Task: estimate the rev-vdW-DF2 result for AlHI2 adsorbed on the Al-terminated Al3Ta(110) surface (remark: this method missed its lab check).
Answer: adsorption energy (negative if bound) -2.53 eV and formation energy (against Al(s), HI(g) and H2(g)) -3.96 eV

Q: What does RPBE-D3//r2SCAN+rVV10 give for NH3 on α-quartz SiO2(0001) with a surface F density of 9.7 nm⁻² (molecular adsorption, coverage 0.70 nm⁻²) (remark: not checked against measurements)?
A: The adsorption energy (negative if bound) is -0.48 eV.